DFT results

| Formula | Space group | Method | Imaginary part of the interband dielectric function at 3 eV | Imaginary part of the interband dielectric function at 5 eV |
|---|---|---|---|---|
| tetragonal Cs2Ag2Br5 | P4/mmm, #123 | r2SCAN+rVV10 | 0.26 | 1.6 |